compound, symmetry, system, theory, remark, result
theta-Al2O3, C2/m, "Hf on Al's site next to interstitial H, charge -2, Cs symmetry", PBEsol at r2SCAN's lattice, -, "mean distance from H to 2 Al neighbours (for the defect's H, 100-site cell, one k-point) 1.777 Å"
amorphous In-Ga mixed oxide with a molar In-to-Ga ratio of 1:5, -, "O atom (bonded to 1 In and 2 Ga at 1.81 to 2.12 Å), quenched, defect-free, sample ID 4", r2SCAN, such values missed their lab check; a learned potential made the glass, quadrupole coupling C_Q of ¹⁷O 5.81 MHz; field-gradient asymmetry η 0.37
α-cristobalite SiO2(101) with 4.9 single silanols per nm², -, "band of the bend of CH bonded to two C (the 5th highest in wavenumber of 8 such; one mode per cell) at the reacting site after the step O-H* + SiPh(OMe)3 → O-SiPh(OMe)2* + MeOH, 1.6 nm² cell", PBEsol, not checked against measurements; another conformer than in r2SCAN+rVV10; the product may have lower forms, "infrared intensity (per cell, field normal to the surface) 0.2 km/mol"
ZrO2 (polar orthorhombic Pca2₁) doped with Tb on 18.8% of the cation sublattice and charge-balanced by vacancies on 4.69% of O sites, -, "cell and ions relaxed to zero stress, single Zr26Tb6O61 SQS cell", r2SCAN+rVV10, the polar phase is strongly distorted; a more distorted form of the stress-free polar phase is lower, density 6.401 g/cm³; effective polar phonon frequency 265 cm-1
the reaction CH2N* → CH2* + N* on Al/Cu-terminated η2-CuAl(001) (axes b < c < a), -, -, rev-vdW-DF2, this method missed its lab check; a structure isn't fully relaxed, activation barrier from the adsorbed reactant 1.91 eV
AlAs, F-43m, "C on As's site at the Al core of the 30° Shockley partial, Burgers vector 1/6⟨112⟩, line along ⟨110⟩, glide plane (111), core structure: glide set, with its core atoms paired along the line, one defect per 16.1 Å of line", r2SCAN, "not checked against measurements; includes the potential of a charged line, which depends on the cell", "transition level above the bulk valence band (+1/0, at the core) 1.10 eV; transition level above the bulk valence band (0/-1, at the core) 1.11 eV"
gaseous GeMe2Cl2, -, name: dichlorodimethylgermane, G0W0@ωB97X-D3(BJ)//ωB97X-D3(BJ), -, "binding energy of occupied level 7 (counted from the highest, with levels of like energy grouped) 15.3 eV; binding energy of occupied level 8 (counted from the highest, with levels of like energy grouped) 17.3 eV"
"Ge(100)-(2×1), with one SH and one H on each dimer, and every SH on the same side of the row", -, "recoil ejection of GeH from the surface, kick along the outward normal to the group GeH as a whole, which has 3 Ge-Ge bonds to the surface and whose Ge lies 2.34 Å below the highest atom, 1.28 nm² cell at 0 K", r2SCAN molecular dynamics, not checked against measurements, outward kinetic energy left to the GeH once it has escaped (estimated after a recoil of 7.901 eV) 0.44 eV; outward kinetic energy left to the GeH once it has escaped (estimated after a recoil of 8.182 eV) 1.00 eV
diffusion of the pair of substitutional S and a vacancy on Al sites along the Σ5 (310)[001] symmetric tilt grain boundary in θ-CuAl2, -, -, PBEsol, not checked against measurements; a path might leave an antisite behind, "migration barrier (along [1-30]) 2.44 eV; migration barrier in the easiest direction minus the bulk's 0.67 eV; migration barrier in the easiest direction minus the bulk's, plus the segregation energy -0.87 eV"
Ta(110) with a terrace Br density of 3.3 per nm², -, "etch step *TaBr2 + *Br → TaBr3(g) (the Ta is an adatom, and takes Br from the terrace), simulation cell with a 1.23 nm² cross-section parallel to the surface", r2SCAN+rVV10, other bonds change too; the open-shell product is less sure, zero-point correction to the reaction energy (to the separated products) -0.03 eV
ordered Hf0.5Zr0.5O2, No. 7, "complex formed by Mg substituting for Hf and Y substituting for Hf, polar orthorhombic phase, Hf and Zr in alternate (001) planes, charge 0, spin 1/2, about C1 symmetry, nucleus: Mg with 6 O at 1.98 to 2.32 Å, part of the defect, 3.04 Å from the atom with the most spin", PBEsol on HSE06 geometries, "a lower, rearranged state exists", quadrupole coupling eQVzz/h of ²⁵Mg 8.93 MHz; net spin on the atom (in its Voronoi cell) 0.001 electrons
the reaction Al(CH3)3* → Al(CH3)2* + CH3* on Al/Rh-terminated RhAl(110) precovered with 15.8 Rh per nm², -, 1.01 nm² cell, harmonic transition-state theory on r2SCAN+rVV10//rev-vdW-DF2, "the same calculation in rev-vdW-DF2 missed its lab check on clean surfaces' barriers; an adsorbed state may be short-lived; only an estimate, as no saddle converged; further bonds break past the saddle", "log10 of the backward rate constant in s⁻¹ (300 °C, per site at unit coverages) 9.8"
CH3CH(CH3)OH adsorbed on Mo(110) precovered with 2.3 (EtCp) per nm², -, 1.75 nm² cell, r2SCAN+rVV10//rev-vdW-DF2, the same calculation in rev-vdW-DF2 missed its lab check on clean surfaces; the clean surface's cell may differ in width, change in adsorption energy from the clean surface (positive if weaker) 0.42 eV
hydroxylated monoclinic HfO2(-111) with terminal and bridging OH densities of 2.3 and 2.3 nm⁻² respectively, -, "band of the symmetric Mo-O stretch of O bonded to Hf and Mo (one mode per cell) at the reacting site after the step O-MoO2Cl* + H2O → O-MoO2(OH)* + HCl (earlier: MoO2Cl2 binds at O-H and loses Cl as HCl), cell covering 1.3 square nanometres", PBEsol, not checked against measurements; the product may have lower forms, "infrared intensity (per cell, field normal to the surface) 24 km/mol"
ZB GaAs, -, "Fe in an interstitial position, most favourable atomic arrangement for each defect charge", DD-r2SCAN, -, "relaxation volume (charge +2, Fermi level at the valence band top) 16.2 Å³; relaxation volume (charge +2, Fermi level at the conduction band bottom) 52.6 Å³; slope of the formation energy with tensile biaxial strain in the (001) plane (charge +2, Fermi level at the valence band top) -87 meV/%; slope of the formation energy with tensile strain under uniaxial stress along [110] (charge +2, Fermi level at the valence band top, minimum over orientations) -46 meV/%; slope of the formation energy with tensile strain under uniaxial stress along [110] (charge +2, Fermi level at the valence band top, maximum over orientations) -39 meV/%"
amorphous In-Ga mixed oxide with a molar In-to-Ga ratio of 1:2, -, "O atom (bonded to 3 Ga; 2.95 Å from the defect) at an O vacancy holding one H (charge +1; as H on metal; the missing O was bonded to 2 In and 2 Ga; nearest metals Ga at 1.9 Å, In at 2.1 Å, In at 2.3 Å, Ga at 2.5 Å and Ga at 3.7 Å)", r2SCAN, "not checked against measurements; a learned potential made the glass; the structure isn't a minimum in HSE06; without the cell's charged background, about 0.2 eV higher per unit of positive charge; with the core hole its sign may differ", initial-state O 1s binding-energy shift (relative to its element's mean in the defect-free film) -0.35 eV; initial-state O 1s binding-energy shift (relative to the same atom without the defect) -0.25 eV
a-InGaZnO4 at a low density of 4.75 g/cm³, -, "O atom (bonded to 2 In and 1 Ga; to 2 In, 1 Ga and 1 Zn without the defect; 3.17 Å from the defect) at an O vacancy with one H 4.1 Å away (charge +1; as H on metal; the missing O was bonded to 2 Ga and 1 Zn; the metals nearest to the vacant site are Zn at 2.0 Å, Ga at 2.5 Å, Ga at 3.3 Å, In at 3.6 Å and In at 3.7 Å)", r2SCAN, "not checked against measurements; a learned potential made the glass; includes a lasting rearrangement of the glass; without the cell's charged background, about 0.2 eV higher per unit of positive charge; with the core hole its sign may differ", initial-state O 1s binding-energy shift (relative to its element's mean in the defect-free film) 0.52 eV; initial-state O 1s binding-energy shift (relative to the same atom without the defect) -0.33 eV
reaction MoOCl4(g) + 3 SiH3CH3(g) → MoSi2(s) + SiCl4(g) + CO(g) + 6 H2(g) + 2 CH3(g), -, -, r2SCAN+rVV10//rev-vdW-DF2, "this method missed its lab check, putting depositions too far uphill", electronic reaction energy 2.51 eV; reaction free energy with each gas at 1 bar (200 °C) -1.45 eV; reaction free energy with each gas at 1 bar (300 °C) -2.13 eV; reaction free energy with each gas at 1 bar (400 °C) -2.82 eV
Al diffusion along the Si-terminated 3C-SiC(111)/Cu(111) coincidence interface, -, "periodic interface cell with 13:9 surface cells, 13.9° between the lattices, SiC strain -1.4% × -1.4%", PBEsol, the same calculation in r2SCAN missed its lab check; an idealized interface, segregation energy from its most stable site in bulk Cu (negative if bound) 0.04 eV
SiH2I2* → SiH2I* + I* on the Ni-terminated δ-Ni2Si(100) surface (b < a < c setting) with 5.7 Cl/nm² preadsorbed, -, 1.05 nm² of surface per periodic cell, harmonic transition-state theory on RPBE//rev-vdW-DF2, -, "log10 of the backward rate constant in s⁻¹ (300 °C, per site at unit coverages) 0.2; log10 of the reaction probability per collision from the gas (300 °C, if the layer doesn't block it) -9.3"
Hf0.5Zr0.5O2 (polar orthorhombic Pca2₁) doped with Er on 6.25% of the cation sublattice and charge-balanced by vacancies on 1.56% of O sites, -, "-2% biaxially strained (111) film, disorder represented by a single Hf15Zr15Er2O63 SQS, concerted polarization flip along the tetragonal pathway", r2SCAN, the same calculation in r2SCAN+rVV10 missed its lab check; real films switch at far lower fields, intrinsic coercive field from the path's steepest slope (forward) 8.2 MV/cm; intrinsic coercive field from the path's steepest slope (backward) 7.4 MV/cm
amorphous In-Ga-Zn oxide (In:Ga:Zn = 1:1:4), -, "O atom (neighbours Ga at 1.85 Å (which has 4 O), Zn at 1.91 Å (4 O), In at 2.11 Å (5 O)), defect-free, quenched sample 5", HSE06 ΔSCF on r2SCAN geometries, not checked against measurements; a learned potential made the glass, core-level O 1s binding-energy shift (relative to its element's mean in the defect-free film) -0.41 eV
a shorted capacitor of tetragonal (P4mm) PbZr0.5Ti0.5O3 (001) between Cu(001) electrodes, -, "16 cation planes thick, ending in (Zr,Ti)O2 below and PbO above, ordered alloy, fcc Cu strained to fit the film, single domain, polarized away from the top interface, at the interface that the polarization points toward", r2SCAN+rVV10, not checked against measurements; an interface reacted, areal density of contacts from the film's Zr to the electrode's Cu 15.7 per nm²; shortest length of contacts from the film's Zr to the electrode's Cu 2.58 Å; mean length of contacts from the film's Zr to the electrode's Cu 3.22 Å; areal density of contacts from the film's Ti to the electrode's Cu 12.6 per nm²; shortest length of contacts from the film's Ti to the electrode's Cu 2.91 Å; mean length of contacts from the film's Ti to the electrode's Cu 2.93 Å
C on O's site near the interface of amorphous SiO2 on amorphous InGaZnO4, -, 2.5 Å into the amorphous InGaZnO4 from interface 2, r2SCAN, one site in one model; the glass itself may hold the carrier; includes a wider rearrangement of the stack; an unsure charge correction; the same calculation in HSE06 missed its lab check, transition level above valence band of amorphous InGaZnO4 (+6/+4) 0.93 eV